According to r²SCAN, a dilute Pt solute in delta-NbN (remark: it replaces N; with a chemical potential of -1.78 eV for the replaced atom) has a heat of solution from its element of 2.67 eV.